CsPt5SnTe2 in Pmma by r2SCAN meta-GGA -> surface energy of the lowest termination of the easiest face 0.26 J/m², work function of the lowest termination of the easiest face 0.97 eV
Ti₇Ga₄B₈ in P-6m2, hexagonal by r2SCAN meta-GGA -> net moment 0.00 μB per atom
Mg₂RhSnSbO₈ in C2, monoclinic by HSE06 hybrid DFT -> energy of formation -1.82 eV per atom
Mg5Rh2Pd in I4/mmm by r2SCAN meta-GGA -> density 5.63 g/cm³, energy above competing phases 77 meV/atom, cohesive energy 3.37 eV/atom, states at Fermi level 0.38 per eV per atom
CdTe (cadmium telluride) by DD-r2SCANH with spin-orbit coupling -> calculated band gap 1.50 eV [expt.: band gap = 1.44 eV (cubic, direct)]
RbNb₄O₁₀ in C2/m, monoclinic by r2SCAN meta-GGA (remark: the magnetic order is undecided) -> net moment 0.06 μB per atom
Ba2SbBr in R-3m, (0001) surface by r2SCAN meta-GGA -> surface energy 0.27 J/m²
LaSc₂O₄ in Cmcm, orthorhombic by r2SCAN meta-GGA -> shear modulus 88 GPa, Young's modulus 225 GPa
Ag₃ReO₄Te in P2₁3, cubic by r2SCAN meta-GGA -> volume 20.8 Å³ per atom
W3Si4 in I4/mmm by r2SCAN meta-GGA -> volume 13.7 Å³ per atom
La₆Ge₂RuS₁₄ in P3, trigonal by r2SCANh -> net moment 0.00 μB per atom
Ta₂MoN₃(11-20) slab in P-62m, hexagonal by r2SCAN meta-GGA -> surface energy 2.30 J/m²
CuGa in P-6m2, hexagonal by DFT (PBEsol) -> energy of formation -0.05 eV per atom
Ta₈WN₉ in R3m, rhombohedral by r2SCAN meta-GGA -> bulk modulus 366 GPa
Ca₃P₂ (calcium phosphide) in C2/m, monoclinic by r2SCAN meta-GGA -> volume 27.2 Å³ per atom
Cu7Se4 in P-3m1 by r2SCAN meta-GGA -> density 6.37 g/cm³, energy above competing phases 27 meV/atom, cohesive energy 3.54 eV/atom, states at Fermi level 0.31 per eV per atom
Sc₆TaTe₇I₇ in R32, rhombohedral by optB86b-vdW -> density 5.27 g/cm³, energy above competing phases 119 meV/atom, states at Fermi level 0.45 per eV per atom
Sn₂SiSe₄(310) slab in Pnma, orthorhombic by r2SCAN meta-GGA (remark: perhaps lowered by a distortion) -> surface energy 0.18 J/m²
LiRh₅In₆(001) slab in Pmmn, orthorhombic by r2SCAN+rVV10 -> surface energy 1.24 J/m²
RbYTi₂O₆ in P4/mmm, tetragonal by r2SCAN meta-GGA -> density 4.09 g/cm³, energy above competing phases 6 meV/atom, cohesive energy 6.44 eV/atom
TiTa₂ON₄(110) slab in Cmcm, orthorhombic by r2SCAN meta-GGA -> surface energy 1.22 J/m²
MnGaN₂ in I-42d, tetragonal by r2SCAN meta-GGA -> volume 11.5 Å³ per atom
SiC (silicon carbide) in Pnnm, orthorhombic by a fit to the RPA's screening (on r2SCAN's bands) -> inverse range of the screening 1.42 Å⁻¹
RbSc₄S₆ in P2/m, monoclinic by r2SCAN meta-GGA -> volume 23.9 Å³ per atom
Ni(HCO₃)₂ in Pbca, orthorhombic by r2SCAN+U -> bulk modulus 43 GPa
Ba₈O(O₂)₇ in C2/m, monoclinic by r2SCAN meta-GGA -> hole self-trapping energy 0.96 eV, depth of the self-trapped hole's level 2.25 eV, depth of the level of a hole self-trapped on O 2.25 eV
olivine-type CaYGaO₄ by r2SCAN+rVV10 -> shear modulus 60 GPa, Young's modulus 156 GPa
GeIrO₄ in P2/m, monoclinic by r2SCAN meta-GGA -> shear modulus 44 GPa, Young's modulus 108 GPa
TaAsO₅ in Ama2, orthorhombic by r2SCAN meta-GGA -> density 5.23 g/cm³, energy above competing phases 25 meV/atom, cohesive energy 5.78 eV/atom
La₂Ti₃O₉ in Imma, orthorhombic by r2SCAN meta-GGA -> energy of formation -3.56 eV per atom
Y4CuTe3 in Pm-3m by r2SCAN+rVV10 -> density 5.98 g/cm³, energy above competing phases 144 meV/atom, cohesive energy 4.75 eV/atom, states at Fermi level 0.60 per eV per atom
LiIn₅Se₄S₄ in F-43m, cubic by HSE06 with spin-orbit coupling -> calculated band gap 0.80 eV